Within optB86b-vdW, a H-WTe2 monolayer on a polar monolayer of CuInP2S6 (√3×√3 on 1×1 cells, rotated by 30°, the polar layer strained to fit, the polar layer's dipole away from H-WTe2, which lies on its side without the Cu) (remark: not checked against measurements) is found to have a VBM energy with the top-side vacuum level set to zero of -4.873 eV and a conduction band minimum relative to the top vacuum level of -4.600 eV. Within HSE06 on r²SCAN+rVV10 geometries, a bilayer of BiTeCl (Te-Bi-Cl from the bottom) on BiTeCl (Cl-Bi-Te from the bottom) in AcB CaB stacking (site letters run upward through the stack, cations lowercase and anions uppercase) (remark: not checked against measurements) is found to have a zone-center VBM energy with the top-side vacuum level set to zero of -6.882 eV, a fraction of the VBM probability density in layer 1 from the bottom of 50 %, a fraction of the VBM probability density in layer 2 from the bottom of 50 %, a CBM at Γ vs. vacuum (top surface) of -5.001 eV, a contribution of layer 1 from the bottom to the conduction band minimum of 54 % and a contribution of layer 2 from the bottom to the conduction band minimum of 46 %. Within rev-vdW-DF2 with spin-orbit coupling, a H-MoTe2 monolayer on a polar monolayer of CuGaP2Se6 (√3×√3 on 1×1 cells, rotated by 30°, the polar layer strained to fit, the polar layer's dipole towards H-MoTe2, which lies on its side with the Cu) (remark: not checked against measurements; the polarity is only the starting one, as the polar layer doesn't keep both) is found to have a minus the ionisation energy measured to the vacuum above, at Γ in the supercell's folded Brillouin zone of -4.975 eV, a fraction of the VBM probability density in layer 1 from the bottom of 1 %, a fraction of the VBM probability density in layer 2 from the bottom of 99 %, a conduction band minimum relative to the vacuum above (at K in the supercell's folded zone) of -4.407 eV, a contribution of layer 1 from the bottom to the conduction band minimum of 95 % and a contribution of layer 2 from the bottom to the conduction band minimum of 5 %. a Janus WSSe homobilayer with atomic sequence S-W-Se-Se-W-S and stacking sequence AbA BcB from bottom to top (under 4 GPa of vertical compressive stress, atomic planes lettered upward, capitals mark anions) was studied in rev-vdW-DF2 with spin-orbit coupling (remark: not checked against measurements), where its zone-center VBM energy with the top-side vacuum level set to zero equals -5.716 eV, its fraction of the VBM probability density in layer 1 from the bottom equals 44 %, its fraction of the VBM probability density in layer 2 from the bottom equals 56 %, its conduction band minimum at 0.55 of the way along Γ–K relative to the top vacuum level equals -4.586 eV, its contribution of layer 1 from the bottom to the conduction band minimum equals 64 % and its contribution of layer 2 from the bottom to the conduction band minimum equals 36 %. a bilayer of ZrSSe (S-Zr-Se from the bottom) in AbC AbC stacking (site letters run upward through the stack, cations lowercase and anions uppercase) was studied in r²SCAN+rVV10 (remark: not checked against measurements), where its zone-center VBM energy with the top-side vacuum level set to zero equals -6.260 eV, its fraction of the VBM probability density in layer 1 from the bottom equals 19 %, its fraction of the VBM probability density in layer 2 from the bottom equals 81 %, its E_CBM(M) − E_vac (top side) equals -5.279 eV, its contribution of layer 1 from the bottom to the conduction band minimum equals 74 % and its contribution of layer 2 from the bottom to the conduction band minimum equals 26 %. Within r²SCAN+rVV10, a Janus MoSSe homobilayer with atomic sequence Se-Mo-S-S-Mo-Se and stacking sequence AbA BcB from bottom to top (under 4 GPa of vertical compressive stress, atomic planes lettered upward, capitals mark anions) (remark: not checked against measurements) is found to have a zone-center VBM energy with the top-side vacuum level set to zero of -4.634 eV, a fraction of the VBM probability density in layer 1 from the bottom of 46 %, a fraction of the VBM probability density in layer 2 from the bottom of 54 %, a conduction band edge at K with respect to the vacuum level above the slab of -3.994 eV, a contribution of layer 1 from the bottom to the conduction band minimum of 100 % and a contribution of layer 2 from the bottom to the conduction band minimum of 0.00 %. Within rev-vdW-DF2, a bilayer of HfSSe (Se-Hf-S from the bottom) on HfSSe (S-Hf-Se from the bottom) in AbC AbC stacking (site letters run upward through the stack, cations lowercase and anions uppercase) (remark: not checked against measurements) is found to have a VBM energy with the top-side vacuum level set to zero of -5.883 eV and a conduction band minimum relative to the top vacuum level of -5.236 eV. Within r²SCAN+rVV10, bilayer GaSe-structure Ga2SeTe in AbbA BaaB stacking with Te faces meeting at the interface (Se-Ga-Ga-Te below, Te-Ga-Ga-Se above) (site letters run upward through the stack, cations lowercase and anions uppercase) (remark: not checked against measurements) is found to have a VBM relative to the vacuum level above (at 0.19 of the way from Γ to K) of -5.645 eV, a fraction of the VBM probability density in layer 1 from the bottom of 50 %, a fraction of the VBM probability density in layer 2 from the bottom of 50 %, a CBM at Γ vs. vacuum (top surface) of -4.123 eV, a contribution of layer 1 from the bottom to the conduction band minimum of 50 % and a contribution of layer 2 from the bottom to the conduction band minimum of 50 %.